Calculated properties

Experiment gives Re (P63/mmc) a density of 21.04 g/cm³ (hexagonal close-packed).
Task: estimate the r2SCAN meta-GGA result for hexagonal close-packed rhenium.
Answer: mass density 21.03 g/cm3, formation energy with respect to competing phases 0 meV atom⁻¹ and DOS(EF) 0.75 per eV per atom

Q: What does r2SCAN meta-GGA give for LaTaO2F4 in P63/m?
A: The mass density is 6.13 g/cm3 and the cohesive energy is 6.47 eV/atom.

Q: What does r2SCAN meta-GGA give for VCoNi2 in Ama2?
A: The mass density is 8.67 g/cm3, the cohesive energy is 4.84 eV/atom and the DOS(EF) is 0.537 per eV per atom.

Q: What does r2SCAN meta-GGA give for BaPd(SeO3)2 in C2/m, #12?
A: The mass density is 4.84 g/cm3, the formation energy with respect to competing phases is 3 meV atom⁻¹ and the cohesive energy is 4.21 eV/atom.

When In2BP3O12 (hexagonal) is measured, the density is 3.901 g/cm³ (calculated from X-ray cell).
Task: estimate the r2SCAN meta-GGA result for In2BP3O12 in P63/m, #176.
Answer: mass density 3.84 g/cm3, formation energy with respect to competing phases 11 meV atom⁻¹ and cohesive energy 5.39 eV/atom

Q: What does rev-vdW-DF2 give for ilmenite potassium metaantimonate?
A: The mass density is 4.44 g/cm3 and the formation energy with respect to competing phases is -84 meV atom⁻¹.

Q: What does r2SCAN+rVV10 give for La3C2O2 in I4/mmm, #139?
A: The mass density is 6.39 g/cm3, the formation energy with respect to competing phases is 22 meV atom⁻¹, the cohesive energy is 6.76 eV/atom and the DOS(EF) is 0.21 per eV per atom.

Task: estimate the r2SCAN meta-GGA result for SrNi4Ga2 in P42/mnm, #136.
Answer: mass density 7.41 g/cm3, cohesive energy 3.97 eV/atom and DOS(EF) 0.618 per eV per atom

Task: estimate the r2SCAN meta-GGA result for CaAcSi in P63/mmc, #194.
Answer: mass density 5.52 g/cm3, formation energy with respect to competing phases 195 meV atom⁻¹, cohesive energy 3.81 eV/atom and DOS(EF) 0.63 per eV per atom

Task: estimate the r2SCAN meta-GGA result for RhOF in P21/c, #14.
Answer: mass density 6.87 g/cm3, formation energy with respect to competing phases 24 meV atom⁻¹ and cohesive energy 4.33 eV/atom

Q: What does r2SCAN+rVV10 give for Th3BS in P3m1?
A: The mass density is 9.61 g/cm3, the formation energy with respect to competing phases is 192 meV atom⁻¹, the cohesive energy is 6.54 eV/atom and the DOS(EF) is 0.68 per eV per atom.

Q: What does r2SCAN+rVV10 give for YInF6 in P-6, #174?
A: The mass density is 5.32 g/cm3 and the cohesive energy is 5.19 eV/atom.